Calculated properties

DFT (r2SCAN) gives a (112)-oriented surface of CrTiGe (Pnma) a work function Φ of 4.32 eV.
r2SCAN+rVV10 predicts that the (110) surface of VCo (Pm-3m) has a work function Φ of 4.49 eV.
r2SCAN+rVV10 gives a (110)-oriented surface of Fe8NbZr2Sc (P-4m2) a work function Φ of 3.82 eV.
DFT (r2SCAN) gives a (0001)-oriented surface of Sc3N (P6_322) a work function Φ of 3.88 eV.